Simulation summary

Crystal, Space group, Method, Result
Lu4S4TeSe, "C2/m, #12", HSE06, mean bond length at the Lu site for 6-fold coordination 2.756 Å
lutetium digermanate (Lu2Ge2O7), "C2/m, #12", r2SCAN, mean bond length at the Lu site for 6-fold coordination 2.227 Å
YLuB2, "P-1, #2", r2SCAN, mean bond length at the Lu site for 6-fold coordination 2.622 Å
LaLu3O6, "Pmn21, #31", r2SCAN, mean bond length at the Lu site for 6-fold coordination 2.294 Å
YLuGa2Te6, Cm, r2SCAN+D3(BJ), mean bond length at the Lu site for 6-fold coordination 3.010 Å; mean bond length at the Y site for 6-fold coordination 3.058 Å
K3YLu2Te6, C2/m, r2SCAN, mean bond length at the Lu site for 6-fold coordination 3.056 Å; mean bond length at the Y site for 6-fold coordination 3.101 Å